1. CdMnSeTe (Cm), +1.5% uniaxial strain along [100]: r²SCAN net spin moment 0.00 μB per atom
2. Fe2Co2N (P4/mmm), at 5 GPa: optB88-vdW net spin moment 1.47 μB per atom
3. α-manganous sulfide (#225): r²SCAN (remark: not the ground state) net spin moment 2.49 μB per atom
4. lead ferrotantalate (#123), +5.4% shear strain between [110] and [001]: LDA (remark: not the ground state) net spin moment 0.32 μB per atom